{"compound": "Cr3FeIr12", "space_group": "P4/mmm", "method": "DFT (r2SCAN)", "formation energy [eV/atom]": -0.2}
{"compound": "C2H4N4O", "space_group": "P21/c", "method": "r²SCAN+rVV10", "field gradient Vzz (O) [×10²¹ V/m²]": -13.2, "field gradient's asymmetry (O)": 0.57, "quadrupole coupling size (O) [MHz]": 8.16, "highest NQR line (O) [MHz]": 2.32}
{"compound": "MgPt7In2P2", "space_group": "I4/mmm", "method": "DFT (r2SCAN)", "electrons per atom (filled shells, Pt 5d)": 8.9, "band centre from the Fermi level (filled shells, Pt 5d) [eV]": -3.44, "electrons per atom (filled shells, In 5s)": 1.3, "band centre from the Fermi level (filled shells, In 5s) [eV]": -5.33, "electrons per atom (filled shells, In 5p)": 1.8, "band centre from the Fermi level (filled shells, In 5p) [eV]": -3.41}
{"compound": "K3PtO2", "space_group": "Pnnm", "method": "DFT (r2SCAN)", "electron mass (along a) [m_e]": 25}
{"compound": "C16H14O2", "space_group": "P21", "method": "r²SCAN+rVV10", "distance to the next valence band [eV]": 0.00}
{"compound": "Ti2Ge3Si", "space_group": "C2221", "method": "hybrid DFT (HSE06)", "calculated band gap [eV]": 0.0}
{"compound": "MgAg6Sn2", "space_group": "P4_2/mnm", "method": "DFT (r2SCAN)", "nearest neighbours (Ag–Sn) [Å]": 2.93, "nearest neighbours (Mg–Ag) [Å]": 2.98}
{"compound": "elpasolite Rb2NaAlF6", "space_group": "Fm-3m", "method": "DFT (r2SCAN)", "mean Bader basin volume (Rb) [Å³]": 22.5, "mean Bader basin volume (Na) [Å³]": 8.1, "mean Bader basin volume (Al) [Å³]": 3.0, "mean Bader basin volume (F) [Å³]": 14.2}
{"compound": "BaPdGa3", "space_group": "Cmcm", "method": "DFT (r2SCAN)", "wavelength (dip in reflectance) [nm]": 440, "reflectance (dip in reflectance) [%]": 40}
{"compound": "K2Tl3NpO6", "space_group": "C2/m", "method": "DFT (r2SCAN)", "mean Bader charge (K) [e]": 0.84, "mean Bader charge (Tl) [e]": 0.68, "mean Bader charge (Np) [e]": 2.85, "mean Bader charge (O) [e]": -1.10}
{"compound": "K2Cu3Zn(PO4)3F", "space_group": "P21/m", "method": "hybrid DFT (HSE06)", "calculated band gap [eV]": 4.0}
{"compound": "Ba2Sr2BiSbO", "space_group": "I4mm", "method": "hybrid DFT (HSE06)", "calculated least direct gap [eV]": 1.02, "calculated band gap with spin-orbit coupling [eV]": 0.55, "calculated least direct gap with spin-orbit coupling [eV]": 0.55}
{"compound": "YZrTe4", "space_group": "P2/m", "method": "r²SCAN+rVV10", "resistivity times mean free path along worst axis [×10⁻¹⁶ Ω m²]": 42.8}
{"compound": "Zn13Al16", "space_group": "I-43m", "method": "DFT (r2SCAN)", "electrons per atom (filled shells, Zn 3d)": 9.9, "band centre from the Fermi level (filled shells, Zn 3d) [eV]": -7.89, "electrons per atom (filled shells, Al 3p)": 2.6, "band centre from the Fermi level (filled shells, Al 3p) [eV]": -4.35}
{"compound": "MgIn4GeSe8", "space_group": "R3m", "method": "r²SCAN+rVV10", "interband ε2 (0.5 eV)": 0.22, "interband ε2 (0.75 eV)": 0.07, "interband ε2 (1 eV)": 0.01, "interband ε2 (1.25 eV)": 0.65, "interband ε2 (1.5 eV)": 1.8, "interband ε2 (2 eV)": 3.2}
{"compound": "TiIrBi", "space_group": "F-43m", "method": "r²SCAN shifted to the HSE06 gap", "refractive index at long wavelengths": 4.22, "electronic permittivity": 17.8, "refractive index at 589 nm": 5.92, "onset of direct absorption at 1 per μm [eV]": 1.35, "calculated onset above band gap [eV]": 0.04, "onset of direct absorption at 10 per μm [eV]": 2.14}
{"compound": "(NH4)2HgCl4·H2O", "space_group": "Pbam", "method": "r²SCAN+rVV10", "nearest neighbours (H–O) [Å]": 0.98, "nearest neighbours (N–H) [Å]": 1.02, "nearest neighbours (H–Cl) [Å]": 2.16, "nearest neighbours (Hg–Cl) [Å]": 2.42}
{"compound": "ZrVMn4", "space_group": "R3m", "method": "DFT (r2SCAN)", "formation energy [eV/atom]": 0.0}
{"compound": "CaScSe2", "space_group": "P4/nmm", "method": "DFT (r2SCAN)", "quadrupole coupling size (Sc) [MHz]": 9.68, "highest NQR line (Sc) [MHz]": 2.08}
{"compound": "ZnSc2VO6", "space_group": "P1", "method": "r²SCAN+U", "volume [Å³/atom]": 11}
{"compound": "RaNi2(AsO4)2", "space_group": "R-3", "method": "hybrid DFT (HSE06)", "calculated band gap [eV]": 4.8}
{"compound": "EuHg2In", "space_group": "Fm-3m", "method": "DFT (r2SCAN)", "colour CIELAB (L*)": 87, "colour CIELAB (a*)": 2, "colour CIELAB (b*)": 16, "colour CIELAB (C*)": 16}
{"compound": "Hf2MoAl", "space_group": "Fm-3m", "method": "DFT (r2SCAN)", "nearest neighbours (Hf–Al) [Å]": 2.89, "nearest neighbours (Hf–Mo) [Å]": 2.89}
{"compound": "Sc2MnPt9", "space_group": "P4/mmm", "method": "DFT (r2SCAN)", "calculated band gap [eV]": 0.0}
{"compound": "GaPoBr", "space_group": "Pnnm", "method": "hybrid DFT (HSE06)", "calculated least direct gap [eV]": 2.05, "calculated band gap with spin-orbit coupling [eV]": 1.37, "calculated least direct gap with spin-orbit coupling [eV]": 1.37}
{"compound": "AgScSi2O6", "space_group": "C2/c", "method": "DFT (r2SCAN)", "elastic constant (C46) [GPa]": -3.2}
{"compound": "Ba5RhAu", "space_group": "C2/c", "method": "DFT (r2SCAN)", "formation energy [eV/atom]": -0.3}
{"compound": "C15H13Cl2N3O5Pt", "space_group": "P-1", "method": "r²SCAN+rVV10", "formation energy [eV/atom]": -0.1}
{"compound": "LiHfCoSn", "space_group": "F-43m", "method": "hybrid DFT (HSE06)", "calculated least direct gap [eV]": 2.16, "calculated band gap with spin-orbit coupling [eV]": 1.61, "calculated least direct gap with spin-orbit coupling [eV]": 2.09}
{"compound": "Ni3O4", "space_group": "Fd-3m", "method": "r²SCAN+U", "wavelength (dip in reflectance) [nm]": 400, "reflectance (dip in reflectance) [%]": 12}
{"compound": "tarapacaite (dipotassium chromate)", "method": "hybrid DFT (HSE06)", "calculated band gap [eV]": 4.5}
{"compound": "La2AuSb4", "space_group": "P-4m2", "method": "r²SCAN+rVV10", "density [g/cm³]": 7.91}